Within r2SCAN shifted to the HSE06 gap, PaNpO4 (R-3m) is found to have a refractive index at 589 nm (across c) of 2.38 and a refractive index at 589 nm (along c) of 3.57.
Within r2SCAN+U shifted to the HSE06 gap, TlUCl4 (No. 15) is found to have a refractive index at 589 nm of 1.67.
V3TeBr4Cl3 (No. 1) was studied in r2SCAN+U+rVV10 shifted to the HSE06 gap, where its refractive index at 589 nm (at 25° from a) equals 2.25, its refractive index at 589 nm (at 54° from c) equals 2.47 and its refractive index at 589 nm (at 35° from b) equals 2.85.
Cr(O2)F2 (C2/m) was studied in r2SCAN+rVV10 shifted to the HSE06 gap, where its refractive index at 589 nm (nearly perpendicular to the bc plane) equals 1.62, its refractive index at 589 nm (along b) equals 1.70 and its refractive index at 589 nm (at 4° from c) equals 2.53.
Within r2SCAN+rVV10 shifted to the HSE06 gap, AcSbOS2 (No. 129) is found to have a refractive index at 589 nm of 2.61.
ordered Na1.5Li0.5UTe3 (No. 12) was studied in r2SCAN+rVV10 shifted to the HSE06 gap, where its refractive index at 589 nm equals 1.74.
Rb3BiF7 (No. 8) was studied in r2SCAN shifted to the HSE06 gap, where its refractive index at 589 nm (nearly perpendicular to the ab plane) equals 1.49, its refractive index at 589 nm (along b) equals 1.51 and its refractive index at 589 nm (at 9° from a) equals 1.52.
ordered AgSn0.5Ge0.5Se2 (No. 31) was studied in r2SCAN+rVV10 shifted to the HSE06 gap, where its refractive index at 589 nm equals 3.10.